Calculated properties

According to DFT-r2SCAN, substitutional tin on the manganese site (site 1 of 2) in CoMn2TiO6 [R3] (sublattice concentration 1/8) has a total spin moment per cell of 23 μB and a largest local magnetic moment (spin contribution) of 4.400 μB. At the r²SCAN+D3(BJ) level, W substituting for Si in MgCu2SiSe4 [Pmn21] (25% W) shows a total spin moment per cell of 2 μB and a largest local magnetic moment (spin contribution) of 1.233 μB. At the mBEEF level, a neutral vacancy on the phosphorus sublattice in CrPO5 [Cc] (28 atoms per supercell) shows a total spin moment per cell of 1 μB and a largest local magnetic moment (spin contribution) of 0.430 μB. At the PBEsol+D3 level, substitutional arsenic on the tellurium site (site 1 of 5) in Mg2Cd4SeTe5 [P3m1] (sublattice concentration 1/15) (remark: doubtful) shows a total spin moment per cell of 0.432 μB and a largest local magnetic moment (spin contribution) of 0.126 μB. According to BLYP, Nb substituting for Se in MgSeO4 [I-4] (1 in 8) has a total spin moment per cell of 1 μB and a largest local magnetic moment (spin contribution) of 0.240 μB. At the SOGGA level, Cu substituting for Ni in Ni3In [P63/mmc] (1 in 18) (remark: doubtful) shows a total spin moment per cell of 1.623 μB. According to DFT-HSE06, a neutral N vacancy (site 1 of 4) in GaAl5N4P2 [P3m1] (36-atom cell) (remark: doubtful) has a total spin moment per cell of 1 μB. According to SCAN+rVV10, a neutral vacancy on the fluorine sublattice in BiSF [P63mc] (24 atoms per supercell) (remark: doubtful) has a total spin moment per cell of 0.111 μB and a largest local magnetic moment (spin contribution) of 0.023 μB. At the N12 level, substitutional nickel on the zinc site (site 2 of 3) in 6H-ZnS [P63mc] (sublattice concentration 1/18) shows a total spin moment per cell of 2.001 μB and a largest local magnetic moment (spin contribution) of 1.191 μB. At the BLYP level, substitutional oxygen on the nitrogen site (site 2 of 3) in alpha-P3N5 [C2/c] (sublattice concentration 1/20) shows a total spin moment per cell of 1 μB and a largest local magnetic moment (spin contribution) of 0.252 μB. According to r²SCAN+D3(BJ), a neutral vacancy on the gallium sublattice in defect stannite ZnGa2Se4 (35 atoms per supercell) (remark: doubtful: the moment doesn't fit the electron count, so bands are partly filled on this k-mesh) has a total spin moment per cell of 2.852 μB and a largest local magnetic moment (spin contribution) of 0.357 μB. At the LAK level, substitutional lutetium on the titanium site in MgAgAs-type TiPtGe (sublattice concentration 1/8) (remark: doubtful: the moment doesn't fit the electron count, so bands are partly filled on this k-mesh) shows a total spin moment per cell of 0.559 μB and a largest local magnetic moment (spin contribution) of 0.076 μB.